compound  symmetry  method  result
Li2HfNb6O11  P-3m1  r2SCAN0  calculated E<sub>g</sub> (direct) 2.41 eV; crystal density 6.43 g cm⁻³
Cd4Ta3SbO14  R-3m  HSE06  calculated E<sub>g</sub> (direct) 4.00 eV; calculated band gap including spin-orbit coupling 3.59 eV
GaSb<sub>2</sub>S<sub>4</sub>Cl  P2<sub>1</sub>/m  r2SCAN+rVV10  calculated E<sub>g</sub> (direct) 1.84 eV
Cs2RbMg3F9  R-3m  HSE06  calculated E<sub>g</sub> (direct) 9.15 eV
In<sub>3</sub>AsSe<sub>3</sub>  R3m  HSE06  calculated E<sub>g</sub> (direct) 1.40 eV; calculated band gap including spin-orbit coupling 1.32 eV
Mn<sub>2</sub>GeO<sub>6</sub>  Pmma  HSE06  calculated E<sub>g</sub> (direct) 1.86 eV
CsCuThSe3  Cmcm  HSE06  calculated E<sub>g</sub> (direct) 2.67 eV; calculated band gap including spin-orbit coupling 2.58 eV; crystal density 5.89 g cm⁻³; E<sub>hull</sub> (compound itself excluded from the hull) -96 meV per atom
BiMgTaO<sub>6</sub>  P-42<sub>1</sub>m  HSE06  calculated E<sub>g</sub> (direct) 1.80 eV
LuInSe<sub>2</sub>  P6<sub>3</sub>/mmc  r2SCAN+rVV10  calculated E<sub>g</sub> (direct) 2.05 eV
AgBi12In19O48  P-1  r2SCANh  calculated E<sub>g</sub> (direct) 2.01 eV; crystal density 7.87 g cm⁻³
GeSi<sub>2</sub>O<sub>6</sub>  P3<sub>2</sub>  HSE06  calculated E<sub>g</sub> (direct) 6.57 eV
LiLa<sub>2</sub>LuSi<sub>2</sub>O<sub>8</sub>F<sub>2</sub>  P-1  HSE06  calculated E<sub>g</sub> (direct) 7.12 eV